{"compound": "C4OSc8", "space_group": "R-3m, No. 166", "method": "r2SCAN", "N(EF) [per eV per atom]": 0.30}
{"compound": "Mg-Pd-Ga compound Mg4PdGa", "space_group": "C2/c, No. 15", "method": "r2SCAN", "N(EF) [per eV per atom]": 0.35}
{"compound": "RhPdCu", "space_group": "P4/nmm", "method": "r2SCAN", "N(EF) [per eV per atom]": 1.06}
{"compound": "Pd-Ga compound Pd3Ga2", "space_group": "I4/mmm, No. 139", "method": "r2SCAN", "N(EF) [per eV per atom]": 0.31}
{"compound": "Mo-Ru compound Mo3Ru", "space_group": "Pm-3n, No. 223", "method": "r2SCAN", "N(EF) [per eV per atom]": 1.00}
{"compound": "ScFe6Ga6", "space_group": "Immm", "method": "r2SCAN", "N(EF) [per eV per atom]": 0.40}
{"compound": "Pd-Ag compound PdAg2", "space_group": "I4/mmm, No. 139", "method": "r2SCAN", "N(EF) [per eV per atom]": 0.35}
{"compound": "Ni-Pt-Cu compound NiPt6Cu", "space_group": "P4/mmm, No. 123", "method": "r2SCAN", "N(EF) [per eV per atom]": 0.86}